rhombohedral ScAg2Zn9 [R-3m] by DFT (r2SCAN) => interband ε2 (3 eV) 22, interband ε2 (5 eV) 4.7
tetragonal HfGeMoO6 [P42nm] by r²SCAN+U => electrons per atom (filled shells, Mo 4d) 3.7, band centre from the valence band top (filled shells, Mo 4d) -3.73 eV, electrons per atom (filled shells, O 2p) 5.0, band centre from the valence band top (filled shells, O 2p) -3.79 eV
rhombohedral Ca2CuAl [R3m] by r²SCAN+rVV10 => bulk modulus 27 GPa
tetragonal Sr2Ag4Ga3Sn [P-4m2] by DFT (r2SCAN) => unscreened plasma energy of free electrons 4.97 eV, least unscreened plasma energy over polarisations 2.11 eV, lowest plasmon 11.36 eV, plasmonic quality −ε1/ε2 at 633 nm 1.1, sunlight absorbed by an opaque piece 29 %, daylight through a 10 nm film 35 %
tetragonal Sc6ZnIn [P4/mmm] by DFT (r2SCAN) => nearest neighbours (Sc–Sc) 3.10 Å, nearest neighbours (Sc–Zn) 3.10 Å, nearest neighbours (Sc–In) 3.16 Å
cubic Ir2FeGa [Fm-3m] by DFT (r2SCAN) => reflectance (450 nm) 55 %, reflectance (550 nm) 55 %, reflectance (633 nm) 52 %, reflectance (650 nm) 52 %
orthorhombic KCuF5 [Imma] by DFT (r2SCAN) => mean electron mass 0.94 m_e
trigonal CeGdGa2I2 [P3m1] by hybrid DFT (HSE06) => calculated band gap 0.05 eV
monoclinic Cs4AgBr2Cl [P2/m] by r²SCAN+rVV10 => energy of formation -1.51 eV/atom
tetragonal Fe3Rh4 [I4/mmm] by DFT (r2SCAN) => log moment slope with log volume 0.37, hydrostatic bulk modulus 212 GPa
tetragonal CsKLi2Te2 [P4mm] by hybrid DFT (HSE06) => calculated band gap 2.99 eV
Pd8Ge2Se [C2/m] by DFT (r2SCAN) => interband ε2 (0.5 eV) 78, interband ε2 (0.75 eV) 40, interband ε2 (1 eV) 26, interband ε2 (1.25 eV) 23, interband ε2 (1.5 eV) 22, interband ε2 (2 eV) 18
CsHgNpS3 [Cmcm] by r²SCAN+rVV10 => site moments (Np) 3.69 μB
monoclinic C16H20S2Si2 [P21/c] by r²SCAN+rVV10 => electron mass (along c) 2.0 m_e, electron mass (along b) 2.7 m_e
monoclinic Ti4PtIn [C2/m] by DFT (r2SCAN) => nearest neighbours (Ti–Pt) 2.73 Å, nearest neighbours (Ti–In) 2.86 Å
tetragonal MnSn4Te5 [I4] by r²SCAN+rVV10 => elastic constant (C11) 110 GPa, elastic constant (C12) 25.3 GPa, elastic constant (C13) 4.9 GPa, elastic constant (C33) 94.4 GPa, elastic constant (C44) 16.2 GPa, elastic constant (C66) 29.6 GPa
cubic SrSnF6 [Fm-3m] by DFT (r2SCAN) => distance to the next valence band 0.00 eV
monoclinic LaGaSe2 [Cm] by r²SCAN+rVV10 => nearest neighbours (Ga–Se) 2.47 Å, nearest neighbours (La–Se) 3.09 Å
trigonal PbSnWO6 [P-31c] by DFT (r2SCAN) => hole mass (in the ab plane) 0.83 m_e, hole mass (along c) 0.54 m_e
Zr2GaP [P21/m] by DFT (r2SCAN) => permittivity at 633 nm (ε1) 1.4, permittivity at 633 nm (ε2) 20
Zr2CoPt [Amm2] by DFT (r2SCAN) => elastic constant (C11) 208 GPa, elastic constant (C12) 125 GPa, elastic constant (C13) 136 GPa, elastic constant (C22) 190 GPa, elastic constant (C23) 116 GPa, elastic constant (C33) 238 GPa
RbH2AsO4 [Fdd2] by DFT (r2SCAN) => calculated band gap 4.83 eV
BiCuSCl2 [Cmcm] by DFT (r2SCAN) => elastic constant (C11) 66.8 GPa, elastic constant (C12) 31.8 GPa, elastic constant (C13) 41.8 GPa, elastic constant (C22) 45.1 GPa, elastic constant (C23) 35.0 GPa, elastic constant (C33) 136 GPa
orthorhombic Ti2O [Pnnm] by DFT (r2SCAN) => energy of formation -1.99 eV/atom